When a single Hf adatom at an A step (with a square microfacet) of Ag(111) is calculated with transition-state theory on r2SCAN+rVV10 (remark: this method missed its lab check on barriers; the adatom is metastable, as it's lower once it enters or rearranges the surface), the rate per path of descending the step by a hop (25 °C) is 0.39 s⁻¹, the rate per path of descending the step by a hop (100 °C) is 140 s⁻¹, the rate per path of descending the step by a hop (250 °C) is 110000 s⁻¹ and the rate per path of descending the step by a hop (400 °C) is 4.6e+06 s⁻¹.
We ran transition-state theory on r2SCAN+rVV10 with PBEsol's prefactor on an isolated Mg adatom at a close-packed step edge of Rh(100) (remark: this method missed its lab check on barriers; the program warned about an electronic state; the slab's magnetism may be an artefact) and found that its rate per path of descending the step by a hop (25 °C) is 0.00029 s⁻¹, its rate per path of descending the step by a hop (100 °C) is 0.55 s⁻¹, its rate per path of descending the step by a hop (250 °C) is 2900 s⁻¹ and its rate per path of descending the step by a hop (400 °C) is 340000 s⁻¹.
We ran transition-state theory on PBEsol with r2SCAN+rVV10's prefactor on a single Ni adatom at a close-packed step of Au(100) (remark: the same calculation in r2SCAN+rVV10 missed its lab check on barriers) and found that its rate per path of descending the step by a hop (25 °C) is 8.1e-11 s⁻¹, its rate per path of descending the step by a hop (100 °C) is 3e-06 s⁻¹, its rate per path of descending the step by a hop (250 °C) is 0.50 s⁻¹ and its rate per path of descending the step by a hop (400 °C) is 390 s⁻¹.
We ran transition-state theory on RPBE with r2SCAN+rVV10's prefactor on a single adatom of Zn at a step of type A (square microfacet) on Re(0001) (remark: the same calculation in r2SCAN+rVV10 missed its lab check on barriers; only a scale, as the barrier is under 3 kT) and found that its rate per path of descending the step by a hop (400 °C) is 1.6e+11 s⁻¹.